Q: What does DFT (r2SCAN) give for a neutral Ca vacancy (VCa) in Ca2MgZn3 (P63/mmc, #194) (supercell of 36 atoms)?
A: The density of states within about 0.4 eV of the Fermi level is 0.512 states/eV per atom.

Task: estimate the MVS result for Zr5SeO7 (R3m, #160).
Answer: density of states within about 0.4 eV of the Fermi level 0.259 states/eV per atom

Q: What does DFT (LDA) give for a neutral Pt vacancy (site 3 of 5) in TiPt12In3 (P4/mmm) (32-atom cell)?
A: The density of states within about 0.4 eV of the Fermi level is 0.606 states/eV per atom.

Q: What does AM05 give for a substitutional Ni impurity at the Pt site (NiPt) in Pt2B (P63/mmc, #194) (1 out of 16)?
A: The density of states within about 0.4 eV of the Fermi level is 0.507 states/eV per atom.

Q: What does rMS-RPBEl give for W5Al2C3 (R-3m, #166) (remark: doubtful: the cell's symmetry or starting geometry may have kept it from a lower structure)?
A: The density of states within about 0.4 eV of the Fermi level is 0.642 states/eV per atom.

Q: What does PBEsol+SOC give for TaNbMo2P4 (P3m1, #156)?
A: The density of states within about 0.4 eV of the Fermi level is 0.411 states/eV per atom.

Q: What does DFT (PBEsol) give for a substitutional Cu impurity at the Ir site (CuIr) (site 1 of 2) in TaIr (Pmma, #51) (1 out of 12)?
A: The density of states within about 0.4 eV of the Fermi level is 0.758 states/eV per atom.

Q: What does TM give for a substitutional Si impurity at the Bi site (SiBi) (site 2 of 3) in La2RhBi4 (P-4m2, #115) (1 out of 16)?
A: The density of states within about 0.4 eV of the Fermi level is 0.700 states/eV per atom.

Task: estimate the DFT (PBEsol) result for Ir12NiRu3 (Immm, #71).
Answer: density of states within about 0.4 eV of the Fermi level 0.980 states/eV per atom and energy of mixing from Ir3Ni and Ir3Ru in the I4/mmm structure 4.571 meV/atom

Task: estimate the DFT (LDA) result for a substitutional Co impurity at the Ni site (CoNi) (9-fold site) in MgScNi (P31m, #157) (1 out of 9).
Answer: density of states within about 0.4 eV of the Fermi level 0.840 states/eV per atom

Task: estimate the DFT (r2SCAN) result for a neutral native Ba interstitial (Ba_{i}) in Ba2CaAu (R3m, #160) (supercell of 28 atoms) (remark: doubtful: the cell, or its vacuum, may be too small for this result).
Answer: density of states within about 0.4 eV of the Fermi level 1.110 states/eV per atom

Q: What does DFT (r2SCAN) give for TaNb2MoAs8 (Pm, #6)?
A: The density of states within about 0.4 eV of the Fermi level is 0.312 states/eV per atom and the energy of mixing from TaNbAs4 and NbMoAs4 in the P2/m structure is 7.233 meV/atom.

Task: estimate the DFT (PBEsol) result for a neutral Ge vacancy (VGe) in Ba2NiGe (R3m, #160) (supercell of 28 atoms).
Answer: density of states within about 0.4 eV of the Fermi level 0.888 states/eV per atom

Task: estimate the HSE12s result for Ba2CaIn2Sb4 (C2/m) (remark: doubtful).
Answer: density of states within about 0.4 eV of the Fermi level 0.210 states/eV per atom

Task: estimate the DFT (r2SCAN) result for Ti substituting for Zr in LaZrTe3 (C2/m) (1 in 6).
Answer: density of states within about 0.4 eV of the Fermi level 0.355 states/eV per atom, spin polarisation near the Fermi level 12.66 %, net spin moment of the cell 0.774 μB and largest spin moment on one atom 1.281 μB

Task: estimate the DFT (PBEsol) result for Ta16AlGa (C2/m, #12).
Answer: density of states within about 0.4 eV of the Fermi level 0.949 states/eV per atom and energy of mixing from Ta8Al and Ta8Ga in the I4/mmm structure 0.793 meV/atom

Q: What does DFT (PBEsol) give for a substitutional Y impurity at the Sr site (YSr) (16-fold site) in Sr3Ag11 (C2/m, #12) (1 out of 6)?
A: The density of states within about 0.4 eV of the Fermi level is 0.376 states/eV per atom.

Task: estimate the hybrid DFT (HSE06) result for CuAl3 (I4/mmm, #139).
Answer: density of states within about 0.4 eV of the Fermi level 0.319 states/eV per atom

Task: estimate the DFT (PBEsol) result for a neutral N vacancy (VN) (site 1 of 2) in Ti8CN4 (R-3m, #166) (supercell of 26 atoms).
Answer: density of states within about 0.4 eV of the Fermi level 0.641 states/eV per atom

Q: What does MS0 give for As substituting for Ge in Sc2Rh5B2Ge (P4/mbm) (1 in 4)?
A: The density of states within about 0.4 eV of the Fermi level is 0.242 states/eV per atom.

Q: What does SCAN+rVV10 give for a neutral Ag vacancy in Ti2AgAl3 (Amm2) (36-atom cell)?
A: The density of states within about 0.4 eV of the Fermi level is 0.545 states/eV per atom, the spin polarisation near the Fermi level is -3.95 %, the net spin moment of the cell is 5.067 μB and the largest spin moment on one atom is 0.633 μB.

Task: estimate the HSE06+D3(BJ) result for a neutral S vacancy (VS) (site 3 of 4) in Ta2NbWS8 (P-6m2, #187) (supercell of 36 atoms).
Answer: density of states within about 0.4 eV of the Fermi level 0.356 states/eV per atom

Q: What does rMS-RPBEl give for CoNiPt2 (P4/mmm, #123)?
A: The density of states within about 0.4 eV of the Fermi level is 0.834 states/eV per atom, the spin polarisation near the Fermi level is -38.25 % and the largest spin moment on one atom is 2.092 μB.

Q: What does MS1 give for a substitutional O impurity at the N site (ON) (site 6 of 6) in Ti6HfCN6 (R3m, #160) (with 16.7% oxygen)?
A: The density of states within about 0.4 eV of the Fermi level is 0.409 states/eV per atom.